Computed values

LDA+U run on P2-NaCoO₂ (P6₃/mmc, No. 194) finished: elastic modulus C33 = 270.6 GPa, elastic modulus C44 = 69.39 GPa, νH = 0.259, longitudinal sound velocity vl (polycrystalline) = 7.561 km s⁻¹, vt (polycrystal) = 4.310 km s⁻¹, ΘD (elastic) = 685.1 K
HSE06 hybrid DFT run on Pt₆HfGe₄ (P-6m2, No. 187) finished: calculated band gap Eg = 0.0 eV
HSE12 run on Zr₈W (I4/mmm, No. 139), +1% (001) biaxial strain, out-of-plane dimension fixed finished: mean density of states in a window of roughly ±0.2 eV centred on EF = 1.179 states/eV per atom
PBEsol+SOC run on Sr2ScPt4Ga3 (P-4m2) finished: mean density of states in a window of roughly ±0.2 eV centred on EF = 0.466 states/eV per atom
DFT (PBEsol) run on ZrTa₂Fe₃ (P4/mmm, No. 123), opposite spins on successive (100) layers finished: volume per atom = 14 Å3/atom
rev-vdW-DF2 run on dolomite (CaMgC₂O₆) (remark: doubtful) finished: hole conductivity effective mass (directional harmonic mean) = 3.809 m_0
HISS run on TmBi2O4Cl (P4/mmm) finished: magnetization M = 0.2 μB per atom
B1WC run on ordered Zn₀.₅Cd₀.₅InF₃ (P4/mmm, No. 123), under 3 GPa finished: calculated minimum direct energy gap = 3.933 eV
DFT (PBEsol) run on Y₃SiN (Cmcm, No. 63), under biaxial strain of +1% in the (001) plane finished: mean density of states in a window of roughly ±0.2 eV centred on EF = 0.913 states/eV per atom, E(ε) − E(0) = 1.718 meV/atom, average in-plane stress (tensile positive) = 1.552 GPa
r2SCAN+rVV10 run on ordered PbMg₀.₅Zn₀.₅Te₂ (Pmmm, No. 47) finished: mean density of states in a window of roughly ±0.2 eV centred on EF = 0.181 states/eV per atom
DFT (PBEsol) run on Fe₃Pt₂ (I4/mmm, No. 139), in the unit cell of Fe₃Co₂ finished: average nearest-neighbor distance = 2.356 Å, average distance from the Pt site to its 8 nearest neighbors = 2.549 Å
r2SCAN meta-GGA run on BaGeAs₂O₈ (C2/m, No. 12) finished: absorption edge at α = 10 μm⁻¹ = 5.225 eV, reflectance R at λ = 589 nm = 8.639 %, n at 589 nm = 1.833, extinction coefficient κ (λ = 589 nm) = 0.000, n at 193 nm = 2.168, extinction coefficient κ (λ = 193 nm) = 0.451
BEEF-vdW run on FePd₂Pt₅ (I4/mmm, No. 139), under 1.5 GPa finished: volume per atom = 15 Å3/atom
HSE06 hybrid DFT run on Cd₅HgS₅Te (P3m1, No. 156), under 4 GPa finished: calculated minimum direct energy gap = 0.460 eV
DFT (PBEsol) run on Gd₂Si₂O₇ (C2/m, No. 12) (remark: without LO-TO splitting) finished: highest Γ-point phonon frequency = 1041 cm-1
PBEsol+SOC run on Fe₇Co₅PtNi (P4mm, No. 99), under 20 GPa finished: magnetization M = 2.0 μB per atom